{"formula": "BaMg2", "sg": "Fd-3m, #227", "xc": "r2SCAN", "plasma frequency ωp [eV]": 3.46, "Fermi velocity vF (rms) [×10⁵ m/s]": 3.47, "ρ0 × λ [×10⁻¹⁶ Ω m²]": 16.3}
{"formula": "La4Pt2Au3", "sg": "P-3m1, #164", "xc": "r2SCAN", "plasma frequency ωp [eV]": 3.52, "Fermi velocity vF (rms) [×10⁵ m/s]": 4.29, "ρ0 × λ [×10⁻¹⁶ Ω m²]": 18.4, "lowest Drude plasma frequency [eV]": 2.70, "Drude plasma energy (maximum over directions) [eV]": 3.86, "resistivity–mean free path product along the best axis [×10⁻¹⁶ Ω m²]": 15.4}
{"formula": "TaRhGe", "sg": "P-6m2", "xc": "r2SCAN", "plasma frequency ωp [eV]": 3.00, "Fermi velocity vF (rms) [×10⁵ m/s]": 5.27, "ρ0 × λ [×10⁻¹⁶ Ω m²]": 30.0, "lowest Drude plasma frequency [eV]": 2.53, "Drude plasma energy (maximum over directions) [eV]": 3.21, "resistivity–mean free path product along the best axis [×10⁻¹⁶ Ω m²]": 27.4}
{"formula": "TaMoAu", "sg": "P2_1/m, #11", "xc": "r2SCAN", "plasma frequency ωp [eV]": 3.03, "Fermi velocity vF (rms) [×10⁵ m/s]": 3.01, "ρ0 × λ [×10⁻¹⁶ Ω m²]": 17.6, "lowest Drude plasma frequency [eV]": 2.57, "Drude plasma energy (maximum over directions) [eV]": 3.32, "resistivity–mean free path product along the best axis [×10⁻¹⁶ Ω m²]": 15.0}
{"formula": "Sr2Ag3", "sg": "Cmcm, #63", "xc": "r2SCAN", "plasma frequency ωp [eV]": 4.06, "Fermi velocity vF (rms) [×10⁵ m/s]": 6.39, "ρ0 × λ [×10⁻¹⁶ Ω m²]": 20.2, "lowest Drude plasma frequency [eV]": 3.59, "Drude plasma energy (maximum over directions) [eV]": 4.48, "resistivity–mean free path product along the best axis [×10⁻¹⁶ Ω m²]": 16.5}
{"formula": "ScZrAsP", "sg": "P4/mmm, #123", "xc": "r2SCAN", "plasma frequency ωp [eV]": 5.12, "Fermi velocity vF (rms) [×10⁵ m/s]": 7.54, "ρ0 × λ [×10⁻¹⁶ Ω m²]": 14.6, "lowest Drude plasma frequency [eV]": 5.04, "Drude plasma energy (maximum over directions) [eV]": 5.26, "resistivity–mean free path product along the best axis [×10⁻¹⁶ Ω m²]": 13.7}
{"formula": "211 MAX phase Zr2AlC", "xc": "r2SCAN", "plasma frequency ωp [eV]": 3.89, "Fermi velocity vF (rms) [×10⁵ m/s]": 5.88, "ρ0 × λ [×10⁻¹⁶ Ω m²]": 19.5, "lowest Drude plasma frequency [eV]": 1.91, "Drude plasma energy (maximum over directions) [eV]": 4.57, "resistivity–mean free path product along the best axis [×10⁻¹⁶ Ω m²]": 14.5}
{"formula": "Ru2MnGe", "sg": "P4/mmm", "xc": "r2SCAN", "plasma frequency ωp [eV]": 3.67, "Fermi velocity vF (rms) [×10⁵ m/s]": 4.25, "ρ0 × λ [×10⁻¹⁶ Ω m²]": 16.3, "lowest Drude plasma frequency [eV]": 3.46, "Drude plasma energy (maximum over directions) [eV]": 4.06, "resistivity–mean free path product along the best axis [×10⁻¹⁶ Ω m²]": 13.0}
{"formula": "BaIrBi3", "sg": "Pmn2_1, #31", "xc": "r²SCAN+rVV10", "plasma frequency ωp [eV]": 2.80, "Fermi velocity vF (rms) [×10⁵ m/s]": 4.01, "ρ0 × λ [×10⁻¹⁶ Ω m²]": 28.3, "lowest Drude plasma frequency [eV]": 2.50, "Drude plasma energy (maximum over directions) [eV]": 3.15, "resistivity–mean free path product along the best axis [×10⁻¹⁶ Ω m²]": 22.2}
{"formula": "Ba2RhPd3Ge4", "sg": "P-4m2", "xc": "r2SCAN", "plasma frequency ωp [eV]": 4.36, "Fermi velocity vF (rms) [×10⁵ m/s]": 5.16, "ρ0 × λ [×10⁻¹⁶ Ω m²]": 14.3, "lowest Drude plasma frequency [eV]": 2.56, "Drude plasma energy (maximum over directions) [eV]": 5.02, "resistivity–mean free path product along the best axis [×10⁻¹⁶ Ω m²]": 10.6}
{"formula": "Zr2CuZn6", "sg": "P-3m1", "xc": "r2SCAN", "plasma frequency ωp [eV]": 4.27, "Fermi velocity vF (rms) [×10⁵ m/s]": 4.71, "ρ0 × λ [×10⁻¹⁶ Ω m²]": 13.4, "lowest Drude plasma frequency [eV]": 4.20, "Drude plasma energy (maximum over directions) [eV]": 4.40, "resistivity–mean free path product along the best axis [×10⁻¹⁶ Ω m²]": 12.4}
{"formula": "Sr2Cu6Al3", "sg": "R-3c, #167", "xc": "r2SCAN", "plasma frequency ωp [eV]": 3.15, "Fermi velocity vF (rms) [×10⁵ m/s]": 4.66, "ρ0 × λ [×10⁻¹⁶ Ω m²]": 25.3, "lowest Drude plasma frequency [eV]": 2.81, "Drude plasma energy (maximum over directions) [eV]": 3.30, "resistivity–mean free path product along the best axis [×10⁻¹⁶ Ω m²]": 23.1}
{"formula": "CuSc6Se5", "sg": "C2/m, #12", "xc": "r2SCAN", "plasma frequency ωp [eV]": 2.42, "Fermi velocity vF (rms) [×10⁵ m/s]": 4.05, "ρ0 × λ [×10⁻¹⁶ Ω m²]": 34.8, "lowest Drude plasma frequency [eV]": 2.31, "Drude plasma energy (maximum over directions) [eV]": 2.52, "resistivity–mean free path product along the best axis [×10⁻¹⁶ Ω m²]": 31.7}
{"formula": "Y5Ag2Si2", "sg": "Cmce", "xc": "r2SCAN", "plasma frequency ωp [eV]": 2.23, "Fermi velocity vF (rms) [×10⁵ m/s]": 2.57, "ρ0 × λ [×10⁻¹⁶ Ω m²]": 28.0, "lowest Drude plasma frequency [eV]": 1.47, "Drude plasma energy (maximum over directions) [eV]": 2.72, "resistivity–mean free path product along the best axis [×10⁻¹⁶ Ω m²]": 19.8}
{"formula": "AuAlSe2", "sg": "P2_1/m, #11", "xc": "r²SCAN+rVV10", "plasma frequency ωp [eV]": 1.54, "Fermi velocity vF (rms) [×10⁵ m/s]": 6.27, "ρ0 × λ [×10⁻¹⁶ Ω m²]": 134, "lowest Drude plasma frequency [eV]": 0.17, "Drude plasma energy (maximum over directions) [eV]": 2.19, "resistivity–mean free path product along the best axis [×10⁻¹⁶ Ω m²]": 69.0}
{"formula": "Au7Sn3", "sg": "C2/m, #12", "xc": "r2SCAN", "plasma frequency ωp [eV]": 5.76, "Fermi velocity vF (rms) [×10⁵ m/s]": 8.60, "ρ0 × λ [×10⁻¹⁶ Ω m²]": 13.5, "lowest Drude plasma frequency [eV]": 5.34, "Drude plasma energy (maximum over directions) [eV]": 5.97, "resistivity–mean free path product along the best axis [×10⁻¹⁶ Ω m²]": 12.4}